Computed values

Compound; Symmetry; Method; Result
Cr2Ni5Rh; Immm; r2SCAN+SOC; "orbital moments (spins along a, Rh) 0.049 μB; orbital moments (spins along c, Rh) 0.053 μB"
tetragonal MnFeAs; P4/nmm; r2SCAN+SOC; "orbital moments (spins along c, Mn) 0.020 μB; orbital moments (spins along c, Fe) 0.060 μB; orbital moments (spins along a, Mn) 0.022 μB; orbital moments (spins along a, Fe) 0.059 μB"
V2CrGa; Ama2; r2SCAN+SOC; "orbital moments (spins along [1 −0.10 0], Cr) -0.011 μB; orbital moments (spins along [0.20 1 0], Cr) -0.012 μB"
MnSn2O6; P42/mnm; r2SCAN+SOC; "orbital moments (spins along c, Mn) -0.015 μB; orbital moments (spins along a, Mn) -0.018 μB"
Mg4MnAu5; P4/mmm; r2SCAN+SOC; orbital moments (spins along c, Mn) -0.009 μB
WFeRuZn; F-43m; r2SCAN+SOC; "orbital moments (spins along c, Ru) 0.033 μB; orbital moments (spins along a, Ru) 0.023 μB"
Co4NiIr3; C2/m; r2SCAN+SOC; "orbital moments (spins along [1 0 0.61], Ni) 0.012 μB; orbital moments (spins along [−0.12 0 1], Ni) 0.036 μB"
V5CrFe2; I4/mmm; r2SCAN+SOC; "orbital moments (spins along c, Cr) -0.006 μB; orbital moments (spins along c, Fe) 0.039 μB; orbital moments (spins along a, Cr) -0.006 μB; orbital moments (spins along a, Fe) 0.038 μB"
Mn2PtAl; I-4m2; r2SCAN+SOC; "orbital moments (spins along b, Al) -0.002 μB; orbital moments (spins along [1 0 0.29], Al) -0.002 μB"
Ni3CrSe2S2; Cmm2; r2SCAN+SOC; "orbital moments (spins along c, Se) 0.002 μB; orbital moments (spins along b, Se) 0.002 μB"
Zr4CoZn; P4/mcc; r2SCAN+SOC; orbital moments (spins along c, Co) 0.017 μB
ScZrFeRh; P4mm; r2SCAN+SOC; "orbital moments (spins along c, Fe) 0.016 μB; orbital moments (spins along a, Fe) 0.018 μB; orbital moments (spins along a, Rh) 0.012 μB"
FeCu4Au5; P4/mmm; r2SCAN+SOC; "orbital moments (spins along c, Fe) 0.056 μB; orbital moments (spins along a, Fe) 0.005 μB"
KMnVBr6; C2/c; r2SCAN+SOC; "orbital moments (spins along [0.31 0 1], Mn) 0.014 μB; orbital moments (spins along [0.31 0 1], V) -0.027 μB; orbital moments (spins along b, Mn) 0.012 μB"
Fe14CoRu; Cmmm; r2SCAN+SOC; "orbital moments (spins along a, Ru) -0.006 μB; orbital moments (spins along b, Ru) -0.005 μB"
MnTiS4; P2/m; r2SCAN+SOC; "orbital moments (spins along b, Mn) 0.004 μB; orbital moments (spins along [1 0 0.24], Mn) 0.003 μB"